O–H bond scission in adsorbed OH on Rh(211) with an O precoverage of 7.5 × 10^14 cm⁻², simulation cell of 1.07 nm² in the surface plane by rev-vdW-DF2 -> O-H distance in the transition state (breaking bond) 1.49 Å, magnitude of the transition state's imaginary frequency (rigid slab) 1185 cm-1, net Bader charge on the adsorbate in the transition state -0.60 e, zero-point correction to the forward barrier -0.22 eV
the reaction H2O* + Cl* → HCl* + OH* on Si-terminated tetragonal MoSi2(112) by rev-vdW-DF2 -> O-H distance in the transition state (breaking bond) 1.33 Å, H-Cl distance in the transition state (forming bond) 1.50 Å, magnitude of the transition state's imaginary frequency (rigid slab) 351 cm-1, net Bader charge on the adsorbate in the transition state -0.78 e, zero-point correction to the forward barrier -0.13 eV
H2O(ads) → OH(ads) + H(ads) on Ir(111) at an O precoverage of 5.8 nm⁻², simulation cell of 1.03 nm² in the surface plane by rev-vdW-DF2 -> O-H distance in the transition state (breaking bond) 1.56 Å, magnitude of the transition state's imaginary frequency (rigid slab) 563 cm-1, net Bader charge on the adsorbate in the transition state -0.18 e, zero-point correction to the forward barrier -0.18 eV
H2O(ads) → OH(ads) + H(ads) on the Ru(10-11) surface by rev-vdW-DF2 -> O-H distance in the transition state (breaking bond) 1.27 Å, magnitude of the transition state's imaginary frequency (rigid slab) 1328 cm-1, net Bader charge on the adsorbate in the transition state -0.28 e, zero-point correction to the forward barrier -0.21 eV
elementary step acacH* → acac* + H* on the (110) surface of molybdenum, Hacac: acetylacetone (enol), acac: acetylacetonate by rev-vdW-DF2 -> O-H distance in the transition state (breaking bond) 1.24 Å, magnitude of the transition state's imaginary frequency (rigid slab) 1233 cm-1, net Bader charge on the adsorbate in the transition state -1.50 e, zero-point correction to the forward barrier -0.15 eV
COOH(ads) → CO2(ads) + H(ads) on the Co(0001) surface by rev-vdW-DF2 -> O-H distance in the transition state (breaking bond) 1.42 Å, magnitude of the transition state's imaginary frequency (rigid slab) 1416 cm-1, net Bader charge on the adsorbate in the transition state -0.62 e, zero-point correction to the forward barrier -0.23 eV
elementary step COOH* → CO2* + H* on the Ni-terminated (100) surface of δ-Ni2Si (axes b < a < c) by rev-vdW-DF2 -> O-H distance in the transition state (breaking bond) 1.39 Å, magnitude of the transition state's imaginary frequency (rigid slab) 1223 cm-1, net Bader charge on the adsorbate in the transition state -0.35 e, zero-point correction to the forward barrier -0.21 eV
surface reaction H2O_ads → OH_ads + H_ads on CoAl(110), Al/Co termination by rev-vdW-DF2 -> O-H distance in the transition state (breaking bond) 1.32 Å, magnitude of the transition state's imaginary frequency (rigid slab) 1201 cm-1, net Bader charge on the adsorbate in the transition state -0.56 e, zero-point correction to the forward barrier -0.20 eV
the reaction CH2OH* → HCHO* + H* on W(110) by rev-vdW-DF2 -> O-H distance in the transition state (breaking bond) 1.29 Å, magnitude of the transition state's imaginary frequency (rigid slab) 1370 cm-1, net Bader charge on the adsorbate in the transition state -0.81 e, zero-point correction to the forward barrier -0.19 eV
elementary step H2O(ads) + Cl(ads) → HCl(ads) + OH(ads) on CsCl-type RuSi(110) with Ru/Si termination by rev-vdW-DF2 -> O-H distance in the transition state (breaking bond) 2.61 Å, H-Cl distance in the transition state (forming bond) 1.30 Å, magnitude of the transition state's imaginary frequency (rigid slab) 229 cm-1, net Bader charge on the adsorbate in the transition state -0.83 e, zero-point correction to the forward barrier -0.12 eV
dehydrogenation of HCOOH* to HCOO* by adsorbed N,N'-dimethylacetamidinate to form the adsorbed amidine on Cu(111), HMe-amd: N,N'-dimethylacetamidine, Me-amd: N,N'-dimethylacetamidinate by rev-vdW-DF2 -> O-H distance in the transition state (breaking bond) 1.15 Å, N-H distance in the transition state (forming bond) 1.39 Å, magnitude of the transition state's imaginary frequency (rigid slab) 545 cm-1, net Bader charge on the adsorbate in the transition state -0.58 e, zero-point correction to the forward barrier -0.07 eV